HSE06 hybrid DFT run on GaN, complex of a nitrogen monovacancy and substitutional manganese on the gallium site, charge +2, spin 3/2, about Cs symmetry, nucleus: Ga with 3 N at 1.89 Å, 3.45 Å from the atom with the most spin (remark: may be spin-contaminated; the isotropic part lacks core polarization) finished: ⁶⁹Ga A-tensor eigenvalue of least magnitude = 5.77 MHz, intermediate-magnitude principal value of the ⁶⁹Ga hyperfine tensor = 6.29 MHz, gallium-69 hyperfine parameter along the principal axis of strongest coupling = -15.9 MHz
HSE06 hybrid DFT run on beta-Ga2O3 (space group C2/m), Sn on Ga's site next to a vacancy of Ga, charge -1, spin 1/2, on the Ga site with 4 O at a mean 1.84 Å and the Ga site with 4 O at a mean 1.84 Å, about Cs symmetry, nucleus: Ga with 4 O at 1.83 to 1.86 Å, 3.27 Å from the atom with the most spin, mean of 2 alike (remark: this charge is never the stable one; the isotropic part lacks core polarization) finished: ⁶⁹Ga A-tensor eigenvalue of least magnitude = -2.72 MHz, intermediate-magnitude principal value of the ⁶⁹Ga hyperfine tensor = -3.80 MHz, gallium-69 hyperfine parameter along the principal axis of strongest coupling = -4.05 MHz
HSE06 hybrid DFT run on GaP, substitutional niobium on the gallium site, charge +1, spin 1/2, about D2d symmetry, nucleus: Ga with 4 P at 2.36 Å, 7.72 Å from the atom with the most spin, mean of 8 alike (remark: the isotropic part lacks core polarization) finished: ⁶⁹Ga A-tensor eigenvalue of least magnitude = 2.88 MHz, intermediate-magnitude principal value of the ⁶⁹Ga hyperfine tensor = 2.91 MHz, gallium-69 hyperfine parameter along the principal axis of strongest coupling = 3.51 MHz